Calculated properties

rock-salt PbSe (space group Fm-3m), wavelength: 850, thickness: 600, diameter: 5, bias: 1.2, gap: HSE06, bands: hse06, shift: 0.11; AMSET (on HSE06's bands) (remark: with an input set by hand); μe in the photodiode 1054.7 cm² V⁻¹ s⁻¹; μh (photodiode) 954.4 cm² V⁻¹ s⁻¹
ZnIn2TeSe3 (space group P2/m); AMSET (on HSE06's bands); μe in the photodiode 280.1 cm² V⁻¹ s⁻¹; μh (photodiode) 61.8 cm² V⁻¹ s⁻¹
β-Ge3N4; AMSET (on r²SCAN's bands); μe in the photodiode 386.6 cm² V⁻¹ s⁻¹; μh (photodiode) 11.7 cm² V⁻¹ s⁻¹
S2Te (space group No. 166); AMSET (on r²SCAN's bands); μe in the photodiode 129.5 cm² V⁻¹ s⁻¹; μh (photodiode) 10.8 cm² V⁻¹ s⁻¹
RbSb2Se4 (space group No. 2); AMSET (on r²SCAN's bands); μe in the photodiode 18.4 cm² V⁻¹ s⁻¹; μh (photodiode) 11.0 cm² V⁻¹ s⁻¹
Sr3SbN (space group P63/mmc), wavelength: 980, thickness: 1500, diameter: 30, bias: 3, gap: HSE06, bands: semilocal; AMSET (on r²SCAN's bands); μe in the photodiode 36.6 cm² V⁻¹ s⁻¹; μh (photodiode) 66.1 cm² V⁻¹ s⁻¹
sulvanite-type Cu3Te4V (space group No. 215); AMSET (on r²SCAN's bands); μe in the photodiode 26.9 cm² V⁻¹ s⁻¹; μh (photodiode) 325.5 cm² V⁻¹ s⁻¹
As3In5Se3 (space group No. 25); AMSET (on r²SCAN's bands); μe in the photodiode 775.9 cm² V⁻¹ s⁻¹; μh (photodiode) 14.6 cm² V⁻¹ s⁻¹
As4Ga4HgSe (space group No. 160); AMSET (on HSE06's bands); μe in the photodiode 2119.3 cm² V⁻¹ s⁻¹; μh (photodiode) 145.3 cm² V⁻¹ s⁻¹
wurtsalt N2ZnZr (space group No. 156); AMSET (on r²SCAN's bands); μe in the photodiode 30.4 cm² V⁻¹ s⁻¹; μh (photodiode) 120.3 cm² V⁻¹ s⁻¹
Cd2O7Rb2Si2 (space group No. 162); AMSET (on r²SCAN's bands); μe in the photodiode 48.5 cm² V⁻¹ s⁻¹; μh (photodiode) 3.5 cm² V⁻¹ s⁻¹
HfS2 (space group No. 164), wavelength: 193, thickness: 2000, diameter: 80, bias: 5, gap: HSE06, bands: semilocal; AMSET (on r²SCAN's bands); μe in the photodiode 24.5 cm² V⁻¹ s⁻¹; μh (photodiode) 20.6 cm² V⁻¹ s⁻¹
K5Te3 (space group I4/m); AMSET (on HSE06's bands); μe in the photodiode 17.6 cm² V⁻¹ s⁻¹; μh (photodiode) 0.4 cm² V⁻¹ s⁻¹
Ba2OTe (space group No. 129); AMSET (on r²SCAN's bands); μe in the photodiode 24.5 cm² V⁻¹ s⁻¹; μh (photodiode) 6.7 cm² V⁻¹ s⁻¹
CsInS2 (space group No. 15); AMSET (on r²SCAN's bands); μe in the photodiode 25.2 cm² V⁻¹ s⁻¹; μh (photodiode) 1.0 cm² V⁻¹ s⁻¹
Sr2YAg5Se6 (space group C2/m); AMSET (on r²SCAN's bands); μe in the photodiode 39.0 cm² V⁻¹ s⁻¹; μh (photodiode) 13.3 cm² V⁻¹ s⁻¹
Ce3GeO8 (space group No. 121); AMSET (on r²SCAN's bands); μe in the photodiode 0.2 cm² V⁻¹ s⁻¹; μh (photodiode) 7.4 cm² V⁻¹ s⁻¹
CdIn2S4 (space group Fd-3m); AMSET (on r²SCAN's bands); μe in the photodiode 340.8 cm² V⁻¹ s⁻¹; μh (photodiode) 9.5 cm² V⁻¹ s⁻¹
Ag3HgI3 (space group C2/m); AMSET (on r²SCAN's bands); μe in the photodiode 36.0 cm² V⁻¹ s⁻¹; μh (photodiode) 7.9 cm² V⁻¹ s⁻¹
BiAlSeCl4 (space group I-4); AMSET (on r²SCAN's bands); μe in the photodiode 0.3 cm² V⁻¹ s⁻¹; μh (photodiode) 0.1 cm² V⁻¹ s⁻¹
Ba3O8V2 (space group No. 166); AMSET (on r²SCAN's bands); μe in the photodiode 1.2 cm² V⁻¹ s⁻¹; μh (photodiode) 0.6 cm² V⁻¹ s⁻¹
InAsSe (space group Pnma); AMSET (on r²SCAN's bands); μe in the photodiode 274.5 cm² V⁻¹ s⁻¹; μh (photodiode) 61.7 cm² V⁻¹ s⁻¹
NaP2SbSe6 (space group No. 4); AMSET (on r²SCAN's bands); μe in the photodiode 2.9 cm² V⁻¹ s⁻¹; μh (photodiode) 2.2 cm² V⁻¹ s⁻¹
InAs3Se6 (space group P21/m); AMSET (on HSE06's bands); μe in the photodiode 44.3 cm² V⁻¹ s⁻¹; μh (photodiode) 15.3 cm² V⁻¹ s⁻¹
6H-perovskite Ba3MgO9Sb2, wavelength: 213, thickness: 1200, diameter: 40, bias: 3, gap: HSE06, bands: semilocal, electron mobility: 200; a device simulation on DFT inputs (remark: with an input set by hand); μe in the photodiode 200.0 cm² V⁻¹ s⁻¹
baddeleyite-type FOSc, wavelength: 193, thickness: 2000, diameter: 50, bias: 3, gap: HSE06, bands: semilocal, electron mobility: 2, hole mobility: 1.5; a device simulation on DFT inputs (remark: with an input set by hand); μe in the photodiode 2.0 cm² V⁻¹ s⁻¹; μh (photodiode) 1.5 cm² V⁻¹ s⁻¹
BiNa3O4 (space group No. 13); AMSET (on r²SCAN's bands); μe in the photodiode 42.4 cm² V⁻¹ s⁻¹; μh (photodiode) 1.0 cm² V⁻¹ s⁻¹
GeNa2O4Zn (space group No. 7); AMSET (on r²SCAN's bands); μe in the photodiode 60.4 cm² V⁻¹ s⁻¹; μh (photodiode) 0.9 cm² V⁻¹ s⁻¹
Ge2Na2S5 (space group No. 63); AMSET (on r²SCAN's bands); μe in the photodiode 6.2 cm² V⁻¹ s⁻¹; μh (photodiode) 2.7 cm² V⁻¹ s⁻¹
Se2TeZn3 (space group No. 44), wavelength: 580, thickness: 500, diameter: 5, bias: 0, gap: HSE06, bands: semilocal; AMSET (on r²SCAN's bands); μe in the photodiode 544.1 cm² V⁻¹ s⁻¹; μh (photodiode) 81.5 cm² V⁻¹ s⁻¹
BaZn2(BO3)2 (space group P212121), wavelength: 193, thickness: 1000, diameter: 30, bias: 2, gap: HSE06, bands: semilocal; AMSET (on r²SCAN's bands); μe in the photodiode 15.6 cm² V⁻¹ s⁻¹; μh (photodiode) 0.1 cm² V⁻¹ s⁻¹
ordered ZnSiAs0.5P1.5 (space group No. 5); AMSET (on HSE06's bands); μe in the photodiode 575.3 cm² V⁻¹ s⁻¹; μh (photodiode) 505.8 cm² V⁻¹ s⁻¹